Calculated properties

At the ωB97X-D3(BJ) level, the gas-phase reaction Hf(MeCp)2(CH3)2 + SiH3OSiOSiH3 → Hf(Si(CH3)(OSiH3)2)(MeCp)2(CH3) (second reactant: a molecular model of a twofold Si, which is a silylene; surface modeled: silica) shows a Hirshfeld (stockholder) charge of hafnium in the product of 0.43 e and a q(Si) at the reaction center of the product molecule (Hirshfeld) of 0.31 e.